Computed values

rev-vdW-DF2 run on α-cristobalite SiO2(101) surface with 4.9 single silanol groups per nm², band of the C-C stretch of CH3 bonded to C (mixed with the rock of CH3 bonded to C; the higher in wavenumber of 2 such; 2 modes per cell) at the reacting site after the step O-H* + Hf(OEt)4 → O-Hf(OEt)3* + EtOH, 1.6 nm² per periodic cell (remark: such values missed their lab check in r2SCAN+rVV10; the product may have lower forms) finished: harmonic wavenumber (intensity-weighted mean) = 1061 cm-1
LAK on r²SCAN geometries run on amorphous In-Ga-Zn oxide (In:Ga:Zn = 1:4:1), Ga atom (bonded to 4 O at 1.78 to 1.87 Å) (the lower in coupling of 2 such), defect-free, quenched sample 5 (remark: such values missed their lab check; a learned potential made the glass) finished: quadrupole coupling C_Q of ⁷¹Ga = -21.0 MHz
HSE06 on r²SCAN geometries run on diamond (Fd-3m) with Te on 1.56% of the C sites (2.8×10²¹ cm⁻³), periodic array of neutral dopants, at the undoped r2SCAN lattice, site symmetry 3m, no spin-orbit coupling (remark: not checked against measurements; another form is close in energy, and other methods may prefer it; one dopant per cell can't show mixed charge states) finished: number of free carriers per dopant in the host's bands = 0.00
r²SCAN+rVV10//rev-vdW-DF2 run on reaction Al(dmap)Cl* → Al(dmap)* + Cl* on Al-terminated Ni2Al3(10-11), dmap: 1-dimethylamino-2-propoxide (remark: the same calculation in rev-vdW-DF2 missed its lab check; an earlier saddle may be higher) finished: activation barrier from the adsorbed reactant = 0.38 eV